Computed values

gas-phase reaction e + SiF$_{2}$(SH) → SH⁺ + SiF$_{2}$ + 2e by r2SCAN-D4//ωB97X-D3(BJ) (remark: not checked against measurements) -> E$_{th}$ (thermochemical, 0 K) 12.45 eV